Calculated properties

Q: What does DFT-r2SCAN give for Pb3CdZr5 (space group P63/mcm, no. 193)?
A: The Bader volume averaged over Zr sites is 17.9 Å^3, the Bader volume averaged over Cd sites is 23.2 Å^3 and the Bader volume averaged over Pb sites is 30.7 Å^3.